DFT results

Crystal & System & Functional & Remark & Result \\
\hline
W/TaN/W via interface, bcc W(110) on both sides, with 3 atomic planes of Ta-terminated rock-salt TaN(111) & listed from the bottom up, matched at 6:5:6 surface cells, strained by up to 1.3%, each crystal's close-packed rows turned from the last one's by 19° then 19° & r2SCAN & an idealized interface & areal Bader charge density of the bottom W -2.6 e/nm²; areal Bader charge density of the TaN 5.1 e/nm²; net sheet charge density of the upper W (Bader partitioning) -2.6 e/nm² \\
the bcc W(110) / about 10 Å of melt-quenched TiN / bcc W(110) junction & the lowest in energy of 3 small samples, listed from the bottom up, close-packed rows parallel & r2SCAN & a learned potential made the glass; the film is partly ordered & areal Bader charge density of the bottom W 5.0 e/nm²; areal Bader charge density of the TiN -6.9 e/nm²; net sheet charge density of the upper W (Bader partitioning) 1.8 e/nm² \\